Simulation summary

PET-OMat-S (machine-learned potential) predicts that ruthenium incorporated on the cobalt sublattice (Ru(Co)) in Ni3CoNb2 in P63/mmc, No. 194 (substitution level 1/6) has a ΔE_sub of -0.09 eV. r2SCAN predicts that nickel incorporated on the copper sublattice (Ni(Cu)) (next to 4 Cr and 8 Pt) in Cu3Pt4Cr in C2/m, No. 12 (substitution level 1/12) (remark: doubtful) has a ΔE_sub of 0.08 eV. SCAN+rVV10 gives iodine incorporated on the tellurium sublattice (I(Te)) in InZrTe in P4/nmm, No. 129 (substitution level 1/8) (remark: doubtful: it includes the strain energy of another functional's geometry) a ΔE_sub of 0.25 eV. PBEsol gives hafnium incorporated on the zirconium sublattice (Hf(Zr)) (site 1 of 3) in TiZr5N6 in C2/m, No. 12 (substitution level 1/15) a ΔE_sub of 0.06 eV. rVV10 predicts that B substituting for C (site 2 of 8) in WSi7C8 in Pm (1 in 16) (remark: doubtful: it includes the strain energy of another functional's geometry) has a ΔE_sub of 1.01 eV. LDA gives cadmium incorporated on the aluminum sublattice (Cd(Al)) (site 1 of 6) in Al6Cu3Ru in P3m1, No. 156 (substitution level 1/18) (remark: doubtful: it includes the strain energy of another functional's geometry) a ΔE_sub of 0.77 eV. r2SCAN gives scandium incorporated on the indium sublattice (Sc(In)) in InSb in P3m1, No. 156 (substitution level 1/18) a ΔE_sub of -0.75 eV. r2SCAN predicts that Ba substituting for K in KLa2TaO6 in R3 (1 in 4) has a ΔE_sub of -0.58 eV. HSE06 predicts that rhodium incorporated on the copper sublattice (Rh(Cu)) in Cu2SrO2 in I41/amd, No. 141 (substitution level 1/12) (remark: doubtful: the run may have ended in a false, metastable or unconverged electronic or spin state) has a ΔE_sub of 1.46 eV. r2SCAN predicts that chromium incorporated on the niobium sublattice (Cr(Nb)) in ordered Ta0.5Nb0.5Mo3 in P4/mmm, No. 123 (substitution level 1/4) has a ΔE_sub of 1.04 eV. HSE06 gives boron incorporated on the carbon sublattice (B(C)) (site 1 of 2) in Ti5ZrC6 in C2/m, No. 12 (substitution level 1/18) a ΔE_sub of 1.28 eV. r2SCAN gives zinc incorporated on the mercury sublattice (Zn(Hg)) (site 1 of 3) in Hg5Cd2Te7 in I-4m2, No. 119 (substitution level 1/10) a ΔE_sub of -0.67 eV. HSE06 predicts that sodium incorporated on the iridium sublattice (Na(Ir)) in L12 Ir3Nb (substitution level 1/24) has a ΔE_sub of 4.24 eV. PET-OMat-S (machine-learned potential) predicts that mercury incorporated on the boron sublattice (Hg(B)) in CuBS2 in I-42d, No. 122 (substitution level 1/10) has a ΔE_sub of 1.63 eV. r2SCAN gives zirconium incorporated on the vanadium sublattice (Zr(V)) in Fe3VTa2 in R-3m, No. 166 (substitution level 1/4) (remark: doubtful) a ΔE_sub of 1.58 eV. HSE06 gives Cu substituting for Ge (site 2 of 2) in Ge2Sb4S3Te5 in Cm (1 in 6) (remark: doubtful: it includes the strain energy of another functional's geometry) a ΔE_sub of 0.37 eV.